{"formula": "AgInBi", "sg": "Imm2", "case": "-2% uniaxial strain along [010]", "xc": "DFT (PBEsol)", "remark": "doubtful", "energy relative to the unstrained cell [meV/atom]": 0.981}
{"formula": "tetragonal ZrOS", "sg": "P4/nmm", "case": "-0.75% biaxial strain in the (001) plane", "xc": "DFT (PBE)", "lowest optical phonon at the zone centre (negative if imaginary) [cm⁻¹]": 162.8}